Simulation summary

| Crystal | Space group | Theory | Result |
|---|---|---|---|
| IrCo2Pt2 | P4/n | BEEF-vdW | average DOS within approximately ±0.4 eV of the Fermi level 1.254 states/eV per atom; spin polarisation near the Fermi level -23.42 %; maximum local spin moment 1.820 Bohr magnetons |
| Ni₃NbSi₂ | C2/m | HISS | average DOS within approximately ±0.4 eV of the Fermi level 0.382 states/eV per atom |